Computed values

When Y₂ZnGa₃ [#156] is calculated with PET-MAD-S 1.6 (machine-learned potential), the ΔE_f is -0.7 eV per atom.

We ran r2SCAN on BaPt₂In [#194] and found that its ΔE_f is -0.8 eV per atom.

When RbKZrCl6 [I-4] is calculated with HSE06, the ΔE_f is -2.1 eV per atom.

We ran PBEsol on PtPdV₆Ge₄ [#6] and found that its ΔE_f is -0.3 eV per atom.

We ran HSE06 on Cs3RbCa2H8 [Amm2] and found that its ΔE_f is -0.4 eV per atom.

When Sb₂SSeTe [#12] is calculated with rVV10, the ΔE_f is -0.3 eV per atom.

We ran AM05 on ZrNbV₄Ir₂ [#6] (remark: doubtful: it includes the strain energy of another functional's geometry) and found that its ΔE_f is -0.4 eV per atom.

When Ti₄In [#71] is calculated with r2SCAN, the ΔE_f is -0.1 eV per atom.